DFT results

Formula  System  Method  Remark  Result
Ti at the Σ9 (114)[1-10] symmetric tilt grain boundary in bcc W  one solute atom per 0.85 nm²  DFT (r2SCAN)  not checked against measurements  surface binding energy of the solute relative to a substitutional site in bulk W, negative for binding, for the site inherited from the cleaved boundary -0.53 eV
Sn segregated to the coincidence interface between W(001) and TiN(001)  one solute atom per 0.80 nm², matched at 8:9 surface cells, rotated by 45°, TiN strained by -0.2% and -0.2%  DFT (r2SCAN)  not checked against measurements; an idealized interface, with no sites tried inside the TiN  ΔE_seg (free surface) for a solute moving from a bulk W substitutional site onto the TiN fracture surface, negative if bound -1.17 eV